Computed values

At the harmonic transition-state theory on RPBE//rev-vdW-DF2 level, the reaction CH3N(CH3)CHC(CH2)O* → CH3N(CH2)CHC(CH2)O* + H* on Cu(111) shows a log10(k_1/s⁻¹), forward step, T = 200 °C of 4.3, a log10(k_1/s⁻¹), forward step, T = 300 °C of 5.8, a log10(k_1/s⁻¹), forward step, T = 400 °C of 6.9 and a 300 °C reverse rate constant per site at unit coverages, log10(k/s⁻¹) of 11.3.
According to r²SCAN, an In atom (neighbours O at 2.09, 2.13, 2.20, 2.23, 2.25 and 2.38 Å; nearest metal Zn at 2.89 Å; 3.42 Å from the defect) at an O vacancy (charge +1; the missing O was bonded to 2 In and 2 Zn; nearest metals Zn at 2.0 Å, In at 2.1 Å, In at 2.4 Å, Zn at 2.8 Å and In at 3.4 Å) in amorphous In-Ga-Zn-O (In:Ga:Zn = 2:1:3) (remark: not checked against measurements; a learned potential made the glass; it may ionize in a larger cell; this method's Ga and In couplings were 30 to 70% too small in two measured radicals; the isotropic part lacks core polarization; this form is never the stable one in HSE06) has a Fermi contact term for ¹¹⁵In of 115 MHz, a smallest-magnitude principal value of the ¹¹⁵In hyperfine tensor of 113 MHz, a ¹¹⁵In HFCC (intermediate-magnitude principal component) of 114 MHz and a principal ¹¹⁵In hyperfine coupling constant of greatest magnitude of 118 MHz.